DFT results

Calculations on monoclinic C10H16MnO9S (P2_1, #4) with r²SCAN+rVV10 yield a compression modulus of 21 GPa.